compound  space group  functional  result
TiIr  P4/mmm, #123  r²SCAN  density 13.41 g/cm³; energy above competing phases 24 meV/atom; cohesive energy 6.84 eV/atom; states at Fermi level 0.93 per eV per atom
TiTaO4  Pmc21  GGA-PBEsol  density 6.70 g/cm³; energy above competing phases 106 meV/atom; states at Fermi level 0.62 per eV per atom
Li5AgTa2Te8  P-42m  r²SCAN  density 4.41 g/cm³; energy above competing phases 28 meV/atom; cohesive energy 3.52 eV/atom
CrMoSe4  Pm, #6  r2SCAN+rVV10  density 6.31 g/cm³; energy above competing phases 107 meV/atom; cohesive energy 4.04 eV/atom